Calculated properties

tetragonal CdMgTe2 (space group No. 122) was studied in r2SCAN, where its lowest q = 0 optical phonon frequency ν_opt (minus sign if imaginary) equals 43.00 cm^-1, its average κL at 300 K equals 5.342 W/(m K), its in-plane (⊥ c) lattice thermal conductivity at 300 K equals 5.223 W/(m K), its lattice thermal conductivity in the c direction at 300 K equals 5.582 W/(m K) and its isotopically pure lattice thermal conductivity κ_pure at 300 K, averaged over x, y and z equals 5.444 W/(m K).